Q: What does PBEsol on rescaled r²SCAN geometries give for a suspended 1 nm diameter [110]-oriented nanowire of CoSi (P2₁3) (46 atoms per repeat, as Co23Si23) (remark: this method missed its lab check on elements' work functions)?
A: The WF is 4.67 eV.

Q: What does r²SCAN+rVV10 give for a fully strained (unrelaxed in-plane) epitaxial Zn layer on Pd(110) (2 monolayers) (remark: the slab's magnetism may be an artefact)?
A: The work function (WF) is 4.55 eV, the shortest distance between the first layer and substrate Pd atoms is 2.60 angstrom, the first-layer Bader charge per atom is 0.31 e and the absolute value of the Hirshfeld-projected spin moment per atom, top layer is 0.00 μ_B.

Q: What does rev-vdW-DF2 give for a layer of adsorbed NH₂ on N-terminated ε-TaN(101̄1) (1.12 nm² cell)?
A: The WF at 0.9 per nm² is 4.01 eV, the mean Bader charge per adsorbate at 0.9 per nm² is -0.55 e, the WF at 3.6 per nm² is 3.37 eV, the mean Bader charge per adsorbate at 3.6 per nm² is -0.57 e, the WF at 7.1 per nm² is 3.16 eV and the mean Bader charge per adsorbate at 7.1 per nm² is -0.53 e.

Task: estimate the DFT (r2SCAN) result for a free-standing 0.7 nm thick (110) film of Ta (Im-3m) (3 atomic layers, with 6.5 O atoms/nm² adsorbed in an ordered layer on the top face) (remark: this method missed its lab check on elements' work functions).
Answer: work function Φ averaged over both faces 4.81 eV

Q: What does rev-vdW-DF2 give for an adlayer of atomic Ru on Ru/Si-terminated CsCl-type RuSi(110) (0.97 nm² cell) (remark: the surface itself rearranges; lies above a mixture of thinner and denser layers in rev-vdW-DF2; the program warned about an electronic state)?
A: The WF at 10.3 per nm² is 5.09 eV and the mean Bader charge per adsorbate at 10.3 per nm² is -0.21 e.

Q: What does rev-vdW-DF2 give for a layer of Cl adatoms on tetragonal MoSi₂(110) with Mo/Si termination (1.25 nm² cell) (remark: the surface itself rearranges)?
A: The WF at 12.0 per nm² is 5.67 eV and the mean Bader charge per adsorbate at 12.0 per nm² is -0.57 e.

Task: estimate the rev-vdW-DF2 result for an adlayer of CuCp on Cu(111) (0.9 nm² cell) (remark: lies above a mixture of thinner and denser layers in rev-vdW-DF2).
Answer: WF at 2.2 per nm² 4.43 eV and mean Bader charge per adsorbate at 2.2 per nm² -0.10 e

Q: What does rev-vdW-DF2 give for an adlayer of tmm on Ru(0001) (1.02 nm² cell, tmm: trimethylenemethane) (remark: a forced packing, past saturation)?
A: The WF at 5.9 per nm² is 4.49 eV and the mean Bader charge per adsorbate at 5.9 per nm² is -0.41 e.

Task: estimate the rev-vdW-DF2 result for atomic phosphorus adsorbed as a layer on Co(0001) (0.85 nm² cell).
Answer: WF at 14.1 per nm² 5.28 eV, mean Bader charge per adsorbate at 14.1 per nm² -0.07 e, WF at 16.5 per nm² 4.94 eV, mean Bader charge per adsorbate at 16.5 per nm² -0.08 e, WF at 18.8 per nm² 4.63 eV and mean Bader charge per adsorbate at 18.8 per nm² -0.06 e

Task: estimate the r²SCAN+rVV10 result for Co adatom on free-standing N-doped monovacancy graphene, with the 3 atoms around the C vacancy replaced by N (where it lands, in a periodic sheet of 71 atoms).
Answer: vacuum level on the atom's side minus Fermi level 3.71 eV

Q: What does rev-vdW-DF2 give for CH₂CHCHCH₂ on Rh(111) (1.01 nm² cell)?
A: The WF at 1.0 per nm² is 4.62 eV, the mean Bader charge per adsorbate at 1.0 per nm² is -0.07 e, the WF at 2.0 per nm² is 4.11 eV, the mean Bader charge per adsorbate at 2.0 per nm² is -0.14 e, the WF at 3.0 per nm² is 4.08 eV and the mean Bader charge per adsorbate at 3.0 per nm² is -0.27 e.

Q: What does r²SCAN+rVV10 give for a fully strained (unrelaxed in-plane) epitaxial Co layer on Nb(110) (1 monolayer)?
A: The work function (WF) is 3.86 eV, the shortest distance between the first layer and substrate Nb atoms is 2.53 angstrom, the first-layer Bader charge per atom is -0.33 e, the absolute value of the Hirshfeld-projected spin moment per atom, top layer is 1.79 μ_B and the d-band center (ε_d) of the topmost layer relative to E_F is -1.59 eV.